Computed values

| formula | case | functional | remark | surface stress f along the 4.97 Å cell axis (f > 0 for tension) [N/m] | surface stress perpendicular to the 4.97 Å cell edge (tensile positive) [N/m] | magnitude of the surface shear stress along the 4.97 Å cell edge [N/m] |
|---|---|---|---|---|---|---|
| free-standing wz-AlN(112̄0) (bulk space group P6_3mc, thickness of 5 cation layers) | zero adsorbate coverage | r2SCAN+rVV10 | not checked against measurements | -0.74 | -0.73 | 0.00 |
| a free-standing (112) film of 8 cation layers cut from tetragonal (P42/nmc) HfO2 | indexed on a 3.6 × 3.6 × 5.2 Å cell, at -1.5% biaxial strain, bare | r2SCAN+rVV10 | not checked against measurements; it may have no barrier to the lower form; only metastable | -2.16 | 8.64 | 0.20 |